First-principles data

[LAK on r2SCAN geometries] In-Ga-O in the amorphous phase (In:Ga at. ratio 3:1), Ga atom (bonded to 5 O; to 4 O without the defect; 3.53 Å from the defect) at an O vacancy holding one H (charge +1; as H on metal; the missing O was bonded to 3 In and 1 Ga; nearest metals In at 2.0 Å, In at 2.2 Å, In at 2.3 Å, Ga at 2.9 Å and In at 3.7 Å) (remark: such values missed their lab check; a learned potential made the glass): ⁷¹Ga quadrupolar coupling constant C_Q = -31.7 MHz
[LAK on r2SCAN geometries] amorphous InGaZnO4 generated with a cooling rate of 270 K/ps, Ga atom (bonded to 4 O; to 5 O without the defect; 2.35 Å from the defect) at an O vacancy holding one H (charge +1; as H on metal; the missing O was bonded to 2 In and 2 Ga; nearest metals Ga at 1.8 Å, In at 2.1 Å, Ga at 2.3 Å, In at 2.5 Å and In at 3.6 Å) (remark: such values missed their lab check; a learned potential made the glass): ⁷¹Ga quadrupolar coupling constant C_Q = -13.9 MHz